DFT results

PBEsol+D3(BJ) gives orthorhombic Zn2HgCdS4 (Aem2) a harmonic average of the effective mass of holes over crystal directions of 0.248 m_0. r²SCAN gives Cd8Mg2SeSTe8 (P1) (at 3 GPa) a harmonic average of the effective mass of holes over crystal directions of 0.282 m_0. r2SCAN+D3(BJ) gives monoclinic C4S6 (P2_1/c) (-1% (010) biaxial strain) a harmonic average of the effective mass of holes over crystal directions of 1.784 m_0. r2SCAN+D3(BJ) predicts that hexagonal Ga4Se3S (P6_3mc) (external pressure of 6 GPa) has a harmonic average of the effective mass of holes over crystal directions of 0.290 m_0. HSE06+D3(BJ) predicts that triclinic C10H10Br2CdN6O2 (P-1) (remark: doubtful) has a harmonic average of the effective mass of holes over crystal directions of 1.154 m_0. mBJ gives Al4GaAs5 (I-4) a harmonic average of the effective mass of holes over crystal directions of 0.285 m_0. HISS predicts that hexagonal OsN3O3Br (P6_3mc) (remark: doubtful) has a harmonic average of the effective mass of holes over crystal directions of 2.927 m_0. GLLB-SC predicts that monoclinic GaInRb2As2O (Cm) (external pressure of 4 GPa) (remark: doubtful) has a harmonic average of the effective mass of holes over crystal directions of 0.472 m_0.